Calculations on N₆Sr [Fddd] with DFT-r2SCAN yield a calculated lowest direct bandgap of 4.160 eV.
Calculations on a substitutional vanadium impurity at the Mo site in Al₄MoTi [I4̄m2] (1 in 4) with OFR2 (remark: doubtful: it includes the strain energy of another functional's geometry) yield an energy of substitution of -0.2 eV.
With r²SCAN+D3(BJ), we obtain for NbS₆Sn₂ [R3̄] a cell length a of 6.341 Å, a c-axis length of 17.45 Å, a crystallographic density Dx of 4.286 g/cm^3, a ⟨dNN⟩ of 2.506 Å and a mean layer spacing of 5.815 Å.
With DFT-HSE06, we obtain for the point defect Ga_{Al} (site 2 of 2) in Al₂SeTe₃Zn [P1] (25% Ga) a calculated largest gap near EF of 1.996 eV and a calculated highest occupied to lowest unoccupied eigenvalue gap of 1.996 eV.
Calculations on the neutral point defect V_{Pd} (site 3 of 4) in NbPd₉Ti₂ [P4/mmm] (48-atom cell) with r²SCAN+SOC yield a density of states within about 0.4 eV of the Fermi energy of 1.028 states/eV per atom.
Calculations on Mg2CdS2Se [Cmc21] with DFT-HSE06 yield a cell length a of 12.43 Å, a unit-cell edge length b of 7.145 Å and a c-axis length of 6.671 Å.
Calculations on Pt2PdCu3 [P4/mmm] with DFT-HSE06 (remark: doubtful: it includes the strain energy of another functional's geometry) yield an enthalpy of formation of -0.2 eV/atom.
Calculations on AcBrGeMg [C2/m] with rev-vdW-DF2 yield a cell length a of 7.890 Å, a unit-cell edge length b of 4.557 Å, a c-axis length of 13.85 Å, a crystallographic density Dx of 5.486 g/cm^3, a ⟨dNN⟩ of 2.974 Å and an average distance from Br to its 3 nearest neighbors of 3.210 Å.